Formula & Space group & Method & Result \\
\hline
TaAsO$_{4}$ & P$\bar{1}$, #2 & r²SCAN & average partial charge on tantalum by Bader partitioning 3.04 e; average partial charge on arsenic by Bader partitioning 1.86 e; average partial charge on oxygen by Bader partitioning -1.22 e \\
CdRb$_{2}$Br$_{3}$Cl & Immm, #71 & r²SCAN with spin–orbit coupling & r2SCAN-calculated gap including spin-orbit effects 3.17 eV \\